{"compound": "InGa2AlN2As2", "space_group": "Pm", "system": "at 2 GPa", "method": "HISS", "theoretical band gap [eV]": 0.00}
{"compound": "monoclinic LuInNb2O8", "space_group": "Cm, No. 8", "method": "DFT (PBEsol)", "theoretical band gap [eV]": 3.41}
{"compound": "trigonal ZrTiSnSe6", "space_group": "P3m1, No. 156", "method": "HSE06+D3", "theoretical band gap [eV]": 0.71}
{"compound": "orthorhombic TaHfMo2P4", "space_group": "Pmm2, No. 25", "method": "r2SCAN meta-GGA", "theoretical band gap [eV]": 0.00}